{"formula": "CdZnAt4", "sg": "No. 17", "xc": "hybrid DFT (HSE06)", "calculated smallest direct gap [eV]": 2.673}
{"formula": "Al2ScN3", "sg": "No. 119", "xc": "hybrid DFT (HSE06)", "calculated smallest direct gap [eV]": 3.631}
{"formula": "Zn4Cd2S3Se3", "sg": "No. 156", "case": "+0.5% isotropic strain within the (10-10) plane", "xc": "DD-RSH-CAM", "calculated smallest direct gap [eV]": 2.166}
{"formula": "B2CTe", "sg": "No. 122", "xc": "DFT (LDA)", "remark": "doubtful: the gap is so narrow that the bands may be crossed or inverted", "calculated smallest direct gap [eV]": 0.134}
{"formula": "Li2RbAs", "sg": "No. 160", "xc": "hybrid DFT (HSE06)", "calculated smallest direct gap [eV]": 0.836}
{"formula": "FrLuSe2", "sg": "R-3m", "case": "-0.8% biaxial strain in the (10-10) plane", "xc": "hybrid DFT (HSE06)", "calculated smallest direct gap [eV]": 2.824}
{"formula": "Lu2Li2STe3", "sg": "No. 5", "xc": "DD-r²SCANH", "calculated smallest direct gap [eV]": 3.823}
{"formula": "B4PSb3", "sg": "R3m", "xc": "optB86b-vdW", "calculated smallest direct gap [eV]": 0.757}
{"formula": "AgYSr2Se4", "sg": "No. 10", "case": "under 8 GPa pressure", "xc": "evGW0@r²SCAN", "calculated smallest direct gap [eV]": 2.295}
{"formula": "CdK2SiSe4", "sg": "No. 121", "case": "using the Ag2CdSiSe4 cell parameters", "xc": "hybrid DFT (HSE06)", "calculated smallest direct gap [eV]": 2.705}
{"formula": "LaGeN2F", "sg": "No. 63", "case": "uniaxial strain ∥ [100]: -0.8%", "xc": "GW (G₀W₀@r²SCAN)", "calculated smallest direct gap [eV]": 2.870}
{"formula": "Cs2GaCl5", "sg": "I4mm", "case": "on the lattice of Cs2InCl5", "xc": "hybrid DFT (HSE06)", "calculated smallest direct gap [eV]": 4.958}